First-principles data

Q: What does r2SCAN + transition-state theory give for an O vacancy in amorphous In-Zn oxide (In:Zn = 1:3) (153-atom sample no. 7) (remark: a learned potential made the glass; not checked against measurements; corrected for the glass's own relaxation)?
A: The log10 of the defect diffusivity in cm²/s, charge +2, 100 °C is -17.7, the log10 of the defect diffusivity in cm²/s, charge +2, 200 °C is -14.4, the log10 of the defect diffusivity in cm²/s, charge +2, 300 °C is -12.3 and the log10 of the defect diffusivity in cm²/s, charge +2, 400 °C is -10.8.

Q: What does B3LYP-D4/C-PCM give for the third transition state in the aqueous cleavage of the Si-O bond of SiF3-OSiH3 (a cluster model of SiO2) by OH⁻ with N(CH3)4⁺ (3 further explicit waters, etchant at 1 mol/L, its parts already together, associative path; at this point: 2 H transfers)?
A: The Si-O bond distance (bond to the leaving group) is 1.880 angstrom and the imag. freq. (abs. value) is 430 1/cm.

Q: What does binary-encounter-Bethe (BEB) theory on Hartree-Fock orbitals with an ωB97M-V threshold give for gaseous Mo(NCMe)2 (name: bis(acetonitrile)molybdenum) (remark: not checked against measurements; Hartree-Fock's electronic state may differ from DFT's)?
A: The total electron impact ionisation cross-section at 8 eV is 5.24 Å², the total electron impact ionisation cross-section at 10 eV is 7.27 Å², the total electron impact ionisation cross-section at 12 eV is 8.82 Å², the total electron impact ionisation cross-section at 15 eV is 10.6 Å², the total electron impact ionisation cross-section at 20 eV is 13.6 Å² and the total electron impact ionisation cross-section at 30 eV is 17.8 Å².

Q: What does harmonic transition-state theory on optB88-vdW//rev-vdW-DF2 give for BN_ads → B_ads + N_ads on NiSi₂(111), Si-terminated (remark: the same calculation in rev-vdW-DF2 missed its lab check on barriers; the surface itself rearranges)?
A: The log₁₀ of the forward rate constant kf (s⁻¹) at 200 °C is -10.6, the log₁₀ of the forward rate constant kf (s⁻¹) at 300 °C is -6.6 and the log₁₀ of the forward rate constant kf (s⁻¹) at 400 °C is -3.7.

Q: What does HSE06-D3//r2SCAN+rVV10 give for atomic H adsorbed on α-cristobalite SiO2(101) with 4.9 Si-H per nm² (coverage 0.61 per nm², reacted: H2 (with H from the surface, unbound)) (remark: not checked against measurements; other products may be lower)?
A: The reactive adsorption energy E_ads vs. gas-phase adsorbate (more negative = stronger binding) is -0.32 eV.

Q: What does HSE06 give for Ni₃B (trinickel boride) (Pnma, No. 62) (r2SCAN cell and atomic positions, with b > a > c)?
A: The ⟨vF⟩ is 4.34 ×10⁵ m/s.

Q: What does r2SCAN give for P on O's site in InGaZnO4 (P2/m) (with its cations ordered, on the O site with 3 In + 1 Zn neighbours at a mean 2.12 Å, net spin 0 μB at charge +7 and 1 μB at charge +6, in a metastable form at charge +7) (remark: it has rearranged away from the named sites; one charge is never the lowest (negative U); an unsure charge correction; one charge would lose its carrier to a band; from an extrapolated curve; such values missed their lab check)?
A: The relaxation energy in charge state +6, from the equilibrium geometry of charge state +7 is 1.47 eV.

Task: estimate the r2SCAN result for a near-interfacial O vacancy with incorporated hydrogen and fluorine in the all-amorphous SiO₂/InGaZnO₄ heterostructure (model no. 2) (1.7 Å into the a-SiO₂ from interface 1) (remark: one site in one model; not checked against measurements).
Answer: binding energy (positive if bound) relative to a free H atom and a free F atom (charge 0 before and after) 9.32 eV and binding energy (positive if bound) relative to a free H atom and a free F atom (Fermi level at the CBM of amorphous InGaZnO4) 9.32 eV

Task: estimate the harmonic transition-state theory on r2SCAN+rVV10//rev-vdW-DF2 result for the CH₂C(C)C(C)CHO* + O* → CH₂C(C)C(C)CO* + OH* step on the (0001) surface of Ru (remark: the same calculation in rev-vdW-DF2 missed its lab check on barriers).
Answer: log10 of the forward rate constant in site⁻¹ s⁻¹ at 200 °C and unit coverages -6.0, log10 of the forward rate constant in site⁻¹ s⁻¹ at 300 °C and unit coverages -2.6, log10 of the forward rate constant in site⁻¹ s⁻¹ at 400 °C and unit coverages -0.2 and log10 of the reverse rate coefficient in s⁻¹ per surface site at 300 °C, for unit coverages of the reacting species 4.3

Q: What does HSE06 give for TaN(001)/a-HfO₂/TaN(001) stack with 4.8 excess O nm⁻² and an interstitial H (site 9.6 Å from the electrode's outer plane (interface 1, in a-HfO₂), 8.0×10¹³ /cm²) (remark: one site in one model; includes a wider rearrangement of the stack; only one void was searched; not checked against measurements)?
A: The defect formation energy at the electrode Fermi level, referenced to H₂ molecules is -0.10 eV.

Q: What does r2SCAN give for C at the coincidence interface of Ru(0001) with Si-terminated 3C-SiC(111) (one solute atom per 0.76 nm², matched at 4:3 surface cells, rotated by 30°, SiC strained by 1.4% and 1.4%) (remark: not checked against measurements; an idealized interface, with no sites tried inside the SiC; includes a transfer of charge that parted faces wouldn't have)?
A: The ΔEFS of an interstitial solute, bulk Ru site to SiC fracture surface (negative if bound) is -0.90 eV.

Task: estimate the LDA result for rock salt AlN with Zn on 16.7% of the cation sites and Hf on 16.7% of the cation sites (stress-free, one quasi-random Al32Zn8Hf8N48 cell) (remark: the same calculation in r2SCAN+rVV10 missed its lab check).
Answer: energy referenced to the wurtzite polymorph 168.1 meV per formula unit